DFT results

DFT (r2SCAN) run on argyrodite-type Ag7AsS6 finished: field gradient Vzz (As) = 1.28 ×10²¹ V/m², field gradient's asymmetry (As) = 0.00, quadrupole coupling size (As) = 9.65 MHz, highest NQR line (As) = 4.83 MHz
DFT (r2SCAN) run on Ag3SnF7 (Cm, monoclinic) finished: field gradient Vzz (Sn) = 2.86 ×10²¹ V/m², field gradient's asymmetry (Sn) = 0.45
DFT (r2SCAN) run on Y5TiN6 (C2/m, monoclinic) finished: field gradient Vzz (Ti) = 0.43 ×10²¹ V/m², field gradient's asymmetry (Ti) = 0.60, quadrupole coupling size (Ti) = 2.59 MHz, highest NQR line (Ti) = 0.535 MHz
r²SCAN+U+rVV10 run on SnVCl6 (P-31c, trigonal) finished: field gradient Vzz (Sn) = 1.32 ×10²¹ V/m², field gradient's asymmetry (Sn) = 0.09, field gradient Vzz (V) = 0.32 ×10²¹ V/m², field gradient's asymmetry (V) = 0.06, quadrupole coupling size (V) = 0.406 MHz, highest NQR line (V) = 0.087 MHz
DFT (r2SCAN) run on CsAgTcF6 (P-31c, trigonal) finished: field gradient Vzz (Cs) = -4.19 ×10²¹ V/m², field gradient's asymmetry (Cs) = 0.00, quadrupole coupling size (Cs) = 0.347 MHz, highest NQR line (Cs) = 0.074 MHz, field gradient Vzz (Ag) = 4.93 ×10²¹ V/m², field gradient's asymmetry (Ag) = 0.00
DFT (r2SCAN) run on ZrVB3 (Cmcm) finished: field gradient Vzz (Zr) = 3.00 ×10²¹ V/m², field gradient's asymmetry (Zr) = 0.93, quadrupole coupling size (Zr) = 12.8 MHz, highest NQR line (Zr) = 3.41 MHz, field gradient Vzz (V) = -4.89 ×10²¹ V/m², field gradient's asymmetry (V) = 0.61
DFT (r2SCAN) run on Rh2GaSi (P4/mmm, tetragonal) finished: field gradient Vzz (Rh) = 1.16 ×10²¹ V/m², field gradient's asymmetry (Rh) = 0.00, field gradient Vzz (Ga) = -4.92 ×10²¹ V/m², field gradient's asymmetry (Ga) = 0.00, quadrupole coupling size (Ga) = 20.4 MHz, highest NQR line (Ga) = 10.2 MHz
DFT (r2SCAN) run on LaSc2Zn6 (P6/mmm) finished: field gradient Vzz (La) = 19.7 ×10²¹ V/m², field gradient's asymmetry (La) = 0.00, quadrupole coupling size (La) = 98.0 MHz, highest NQR line (La) = 21.0 MHz, field gradient Vzz (Sc) = -2.20 ×10²¹ V/m², field gradient's asymmetry (Sc) = 0.00
DFT (r2SCAN) run on MnNi12Sn3 (P4/mmm, tetragonal) finished: field gradient Vzz (Mn) = 0.47 ×10²¹ V/m², field gradient's asymmetry (Mn) = 0.00, quadrupole coupling size (Mn) = 3.73 MHz, highest NQR line (Mn) = 1.12 MHz
r²SCAN+U+rVV10 run on CuPtCl5 (C2/c, monoclinic) finished: field gradient Vzz (Cu) = 0.58 ×10²¹ V/m², field gradient's asymmetry (Cu) = 0.89, quadrupole coupling size (Cu) = 3.08 MHz, highest NQR line (Cu) = 1.73 MHz
DFT (r2SCAN) run on Mg3In3Sn2 (Pmmm, orthorhombic) finished: field gradient Vzz (Sn) = -5.81 ×10²¹ V/m², field gradient's asymmetry (Sn) = 0.59
r²SCAN+rVV10 run on Tl5YTe4 (C2/m, monoclinic) finished: field gradient Vzz (Y) = 1.03 ×10²¹ V/m², field gradient's asymmetry (Y) = 0.80
r²SCAN+rVV10 run on AgHf4Te8 (F-43m, cubic) finished: field gradient Vzz (Ag) = 0.00 ×10²¹ V/m², field gradient Vzz (Hf) = 5.28 ×10²¹ V/m², field gradient's asymmetry (Hf) = 0.00, quadrupole coupling size (Hf) = 430 MHz, highest NQR line (Hf) = 92.2 MHz
r²SCAN+rVV10 run on Na5LiBr6 (C2/m, monoclinic) finished: field gradient Vzz (Li) = -0.01 ×10²¹ V/m², field gradient's asymmetry (Li) = 0.24, quadrupole coupling size (Li) = 0.010 MHz, highest NQR line (Li) = 0.005 MHz
DFT (r2SCAN) run on MnPt (P4/mmm, tetragonal) finished: field gradient Vzz (Mn) = -1.68 ×10²¹ V/m², field gradient's asymmetry (Mn) = 0.00, quadrupole coupling size (Mn) = 13.4 MHz, highest NQR line (Mn) = 4.03 MHz
r²SCAN+rVV10 run on NiMnSnSe3 (P2_1/m, monoclinic) finished: field gradient Vzz (Ni) = 2.48 ×10²¹ V/m², field gradient's asymmetry (Ni) = 0.09, quadrupole coupling size (Ni) = 9.71 MHz, highest NQR line (Ni) = 4.86 MHz, field gradient Vzz (Mn) = -1.29 ×10²¹ V/m², field gradient's asymmetry (Mn) = 0.88